Simulation summary

| crystal | symmetry | case | functional | remark | substitution energy E_sub [eV] |
|---|---|---|---|---|---|
| YPt2Ni3 | P6/mmm | lutetium at the yttrium position, 1/6 substitution | PBEsol | - | 0.1 |
| 1T-hafnium ditelluride | P-3m1 | calcium at the hafnium position, 1/9 substitution | rVV10 | - | -0.3 |
| 1T-niobium disulfide | P-3m1 | tantalum at the niobium position, 1/9 substitution | rev-vdW-DF2 | doubtful: it includes the strain energy of another functional's geometry | -0.2 |
| CoAgCu5 | P1 | iron at the copper position (next to 1 Ag, 1 Co and 10 Cu), 1/20 substitution | SevenNet-0 (machine-learned potential) | - | 0.4 |
| Ba3NbFe2O9 | P-3m1 | manganese at the iron position, 1/4 substitution | PBEsol | - | -1.5 |
| Sc5Ge3 | Fmmm | manganese at the scandium position (14-fold site), 1/20 substitution | r2SCAN | doubtful: the cells may be in different spin or electronic states, so their differences needn't come from the stated change | 0.7 |
| MgLa2SiO6 | R-3 | gallium at the magnesium position, 1/7 substitution | r2SCAN | doubtful | 4.9 |
| ordered Rb1.5Na0.5WO4 | P-3m1 | hydrogen at the oxygen position (2-fold site), 1/16 substitution | HSE06 | doubtful: it includes the strain energy of another functional's geometry | 4.9 |
| Cu2CdSnS2Se2 | Fmm2 | iodine at the selenium position, 1/8 substitution | r2SCAN | - | 1.0 |
| Pd2Al | Pnma | platinum at the palladium position (site 2 of 2), 1/16 substitution | r2SCAN | - | -0.2 |
| perovskite zinc metagermanate | Pnma | gallium at the zinc position, 1/8 substitution | r2SCAN | doubtful | 1.3 |
| Ti6PtSn | Pm-3 | zinc at the platinum position, 1/4 substitution | rev-vdW-DF2 | doubtful: it includes the strain energy of another functional's geometry | 2.0 |
| In2Se5 | P1 | S substituting for Se (site 4 of 5), 1 in 20 | rVV10 | - | -0.1 |
| ScHfPd6 | P63/mmc | lanthanum at the scandium position, 1/4 substitution | PET-OMat-S (machine-learned potential) | - | 0.7 |
| CrPd2Au | P4/mmm | molybdenum at the chromium position, 1/8 substitution | r2SCAN | - | 0.6 |
| TiIr2Al | I4/mmm | ruthenium at the iridium position, 1/16 substitution | HSE06 | - | 0.2 |
| Hf2SnSSe5 | Cm | antimony at the selenium position (site 3 of 3), 1/30 substitution | HSE06+D3(BJ) | doubtful: it includes the strain energy of another functional's geometry | 2.8 |
| Hf2PdZnGe2 | Pmc21 | Al substituting for Zn, 1 in 4 | r2SCAN | - | -0.3 |
| Cd4Hg3Te7 | C2 | zinc at the cadmium position (site 3 of 4), 1/8 substitution | r²SCAN+D3(BJ)-ATM | - | 0.0 |
| ordered Ga0.8Al0.2P0.4Sb0.6 | R3m | zinc at the gallium position (site 3 of 4), 1/16 substitution | r2SCAN | - | 0.1 |
| K2NiF4-type dicalcium silicate | - | selenium at the oxygen position (next to 2 Si), 1/20 substitution | PBEsol | - | 7.5 |
| La6RhCo2 | P-31m | Y substituting for La, 1 in 18 | r²SCAN+rVV10+SOC | doubtful: it includes the strain energy of another functional's geometry | 0.1 |
| Sr2Ir4InGe3 | C222 | As substituting for Ge (4-fold site), 1 in 9 | HSE06 | doubtful: it includes the strain energy of another functional's geometry | 0.1 |
| AgCd2GaSe4 | Pm | germanium at the gallium position, 1/4 substitution | PET-OMat-S (machine-learned potential) | - | 0.8 |
| β-cobalt | - | beryllium substitutional, 1/27 substitution | PBEsol | - | -0.3 |
| Hf3N | R-3c | Zr substituting for Hf, 1 in 24 | OFR2 | doubtful: it includes the strain energy of another functional's geometry | 0.0 |
| Pb7S3Se3Te | P1 | bismuth at the lead position (site 2 of 7), 1/14 substitution | AM05 | doubtful: it includes the strain energy of another functional's geometry | 0.8 |
| Ta2O5 | Cmmm | Er substituting for Ta, 1 in 12 | PET-OMat-S (machine-learned potential) | - | 2.5 |
| ordered Cd0.5Zn0.5Se | I-42d | antimony at the selenium position, 1/16 substitution | r2SCAN | - | 2.5 |
| ordered Zr0.5Ti0.5Te2 | P2/m | copper at the titanium position, 1/4 substitution | r²SCAN+SOC | doubtful: it includes the strain energy of another functional's geometry | 3.3 |
| Hf6ZrCN6 | Cm | sulfur at the nitrogen position (site 2 of 6), 1/18 substitution | HSE06 | - | 2.6 |
| Mo3VSe8 | P-6m2 | Cr substituting for Mo (site 2 of 2), 1 in 9 | rVV10 | - | 0.7 |